Sc₂O₃ [P4̄m2, #115]
functional: DFT (PBEsol)
mass density: 3.630 g cm⁻³
avg. NN distance rNN: 2.104 Å
a-axis length: 3.510 Å
lattice parameter c: 5.119 Å
avg. NN distance at the Sc site (6 neighbors): 2.137 Å
experiment: Sc2O3 (Ia-3): density = 3.864 g/cm³ (powder, given as specific gravity)

cubic BaTiO₃ [Pm3̄m, #221], started as Pmmm
functional: DFT (PBEsol)
ΔE relative to Pm3̄m: 0.00 meV per atom

CuAu-ordered Al₀.₅Ga₀.₅As [P4̄m2, #115], +1% uniaxial strain along [100], other dimensions held
functional: HSE06 hybrid DFT
theoretical bandgap: 1.83 eV

WReO₆, ultrathin sheet
functional: PBE+U
remark: doubtful
work function φ: 6.73 eV